Computed values

SnGe(0001) slab in R-3m, 21.5 Å film with H-terminated surfaces | PBE | electron affinity: 4.60 eV
MgZnO2 in P4/mmm, (110) surface, 8.5 Å film | r2SCAN+D4 | electron affinity: 2.71 eV
bcc vanadium(311) slab, 4.1 Å thick film | PET-OMat-S (machine-learned potential) | specific surface energy: 2.62 J m-2 [observed: V (bcc, Im-3m): mean surface energy 2.5 J/m²]
RhAuPb4(100) slab in I422, 14.2 Å thick film | PBE | avg. NN distance rNN: 2.889 angstrom | film thickness t from the outermost nuclear positions: 12.92 angstrom | minimum nearest-neighbour distance: 2.735 angstrom
PbO (lead(II) oxide), neutral vacancy on the O sublattice in a sheet, cell size N_atoms = 36 | r2SCAN | electron affinity: 1.85 eV
HgSO4 (mercuric sulfate), Au at the Hg position in a sheet, 1 of 4 replaced | revPBE+D3(BJ) (remark: doubtful: it includes the strain energy of another functional's geometry) | substitutional energy: 2.35 eV
HfNbS4 in P2/m, sheet, layer count 1 | PBE+D3(BJ) | avg. NN distance rNN: 2.491 angstrom | vertical distance between the top and bottom atoms: 3.028 angstrom | lattice parameter a: 3.454 angstrom | cell length b: 6.020 angstrom
normal spinel Mg2TiO4 in Fd-3m, neutral Mg vacancy, 28-atom cell | r2SCAN | M_tot per cell: 2 μ_B | maximum local spin moment: 0.327 μ_B
trigonal Se in P3221, Cl substituting for Se, 1 in 27 | r2SCAN (remark: doubtful: it includes the strain energy of another functional's geometry) | substitutional energy: 0.62 eV
SnCuO2 in P4mm, sheet, 1 layer | LDA (remark: doubtful) | electronic DOS in a window of about ±0.2 eV centered on the Fermi energy: 0.244 states/eV per atom
TaNb2P3 in Cm | PBEsol | calculated occupied-unoccupied gap: 0.000 eV
tetragonal tungsten disilicide in I4/mmm, Ni at the Si position, biaxial ε∥ = -3.6% on (001), 10% Ni | LDA | electronic DOS in a window of about ±0.4 eV centered on the Fermi energy: 0.357 states/eV per atom
Bi4Se2S3Te in Cm | PET-OMat-S+D3(BJ) (machine-learned potential) | formation energy: -0.37 eV/atom
Li2Si2O5 in P2, B substituting for Si, 1 in 8 | PBE | lattice parameter a: 5.861 angstrom | cell length b: 4.794 angstrom | c: 7.851 angstrom | average nearest-neighbor distance at the 4-coordinate dopant site: 1.482 angstrom | relative change in mean atomic volume: -2.477 %
zinc-blende aluminum nitride(110) slab, 4.6 Å thick film | PBE | electron affinity: 3.56 eV [observed: AlN (phase not stated): electron affinity 1.9 eV (clean surface, approximate)]
HfGeO4 in C2/m | PBEsol | calculated energy band gap: 3.44 eV